crystal, method, work of separation [J/m²], shortest distance across [Å], contact potential [eV]
CoGa(110) on a LaMg(110) substrate, r2SCAN+rVV10, 2.69, 2.54, 1.63